{"compound": "SiO2, amorphous phase", "method": "r2SCAN on r2SCAN+rVV10 cells", "remark": "a learned potential made the glass", "static dielectric constant": 3.82, "electronic dielectric constant": 2.14}
{"compound": "amorphous SiOCN with 11% H", "method": "r2SCAN on r2SCAN+rVV10 cells", "remark": "the glass is a bond-switching model", "static dielectric constant": 4.79, "electronic dielectric constant": 2.75}
{"compound": "amorphous TiO2", "method": "r2SCAN on r2SCAN+rVV10 cells", "remark": "a learned potential made the glass", "static dielectric constant": 33.00, "electronic dielectric constant": 5.44}